DFT results

crystal  system  functional  remark  C 1s XPS binding energy referred to the vacuum level of the surface before adsorption and calibrated to a single measured peak [eV]
monoclinic HfO2(001) hydroxylated to 7.6 bridged OH groups/nm²  C atom (in C9H24HfN3; bonded to 3 H and C; one of 3 alike) of the adsorbed product of the step O-H* + Hf(NEtMe)4 → O-Hf(NEtMe)3* + HNEtMe, surface concentration Γ = 0.95 nm⁻²  HSE06 ΔSCF on r2SCAN+rVV10 geometries  its lab check passed, but had no case like this; the product may have lower forms  289.75